1. Bi(NH₃)₆(H₂O)₂³⁺ (aq), dodecahedral, singlet: B3LYP-D4/C-PCM with 12 explicit outer waters mean bond length from Bi to ammonia 2.563 Å, mean bond length from Bi to water 2.819 Å, number of hydrogen bonds donated to the outer waters 12, number of hydrogen bonds accepted from the outer waters 2
2. dication [Bi(NH₃)₂(OH)(H₂O)₃]²⁺ in water, roughly octahedral, singlet: B3LYP-D4/C-PCM with 12 explicit outer waters mean bond length from Bi to ammonia 2.396 Å, mean bond length from Bi to hydroxide 2.193 Å, mean bond length from Bi to water 2.655 Å, number of hydrogen bonds donated to the outer waters 9, number of hydrogen bonds accepted from the outer waters 5